{"formula": "rhodochrosite (MnCO3)", "sg": "R-3c", "xc": "PBEsol", "remark": "doubtful", "hole mass (harmonic mean over directions) [m_e]": 3.133}
{"formula": "ZnHgCdSe3", "sg": "Cm", "xc": "r2SCAN", "volume [Å³/atom]": 26.9}
{"formula": "Al2Sc2YN5", "sg": "R-3m", "xc": "PBE", "hole mass (harmonic mean over directions) [m_e]": 0.437}
{"formula": "In6PAs5", "sg": "Cm", "xc": "MACE-MPA-0 (machine-learned potential)", "bulk modulus [GPa]": 55}
{"formula": "zircon VGdO4", "case": "biaxial ε∥ = +1%, (110) plane", "xc": "PET-OMat-S (machine-learned potential)", "energy relative to the unstrained cell [meV/atom]": 1.441, "mean in-plane stress, positive in tension [GPa]": 1.623}
{"formula": "ordered Na0.5Li0.5Cl0.5Br0.5", "sg": "R3m", "case": "-2.25% strain along the [0001] axis, no transverse cell relaxation", "xc": "PBE", "mean electron effective mass [m_e]": 0.39}
{"formula": "SnNiAg", "sg": "I4/mmm", "xc": "PBEsol", "formation energy [eV/atom]": -0.05}
{"formula": "Bi2TeI", "sg": "R-3m", "case": "-3.6% biaxial strain in (0001), no Poisson relaxation", "xc": "PBE+D3(BJ)", "energy relative to the unstrained cell [meV/atom]": 22.75, "mean in-plane stress, positive in tension [GPa]": -2.996}
{"formula": "Ga2Sr", "sg": "P6/mmm", "xc": "PET-MAD-S 1.6 (machine-learned potential)", "volume [Å³/atom]": 25.4}
{"formula": "GeSb2Se4", "case": "isolated sheet", "xc": "PBE", "lowest optical phonon at the zone centre (negative if imaginary) [cm⁻¹]": 28.00}
{"formula": "InAgTe2", "sg": "P-4m2", "case": "under an applied pressure of 0.5 GPa", "xc": "PBE", "theoretical band gap [eV]": 0.00, "measured": "InAgTe2 (chalcopyrite, I-42d) at ambient pressure: band gap = 0.96 eV"}
{"formula": "Nb2AsP", "sg": "Imm2", "case": "+1.5% uniaxial strain along [001], other dimensions held", "xc": "RPBE", "remark": "doubtful", "density of states within about 0.2 eV of the Fermi level [states/eV per atom]": 0.182}
{"formula": "HgZnSe2", "sg": "P3m1", "xc": "RPBE", "remark": "without LO-TO splitting", "highest zone-center phonon frequency [cm-1]": 182}
{"formula": "Ni2Co5Fe9", "sg": "P4/mmm", "xc": "PET-OMat-S (machine-learned potential)", "remark": "without LO-TO splitting", "highest zone-center phonon frequency [cm-1]": 294}
{"formula": "Sn6CO", "sg": "P312", "xc": "MACE-MPA-0 (machine-learned potential)", "remark": "doubtful: it relaxed to a cell whose proportions differ from the given one's by over 8%; without LO-TO splitting", "highest zone-center phonon frequency [cm-1]": 252}
{"formula": "HfFe2Si2", "sg": "Pbcm", "xc": "PBE", "formation energy [eV/atom]": -0.67}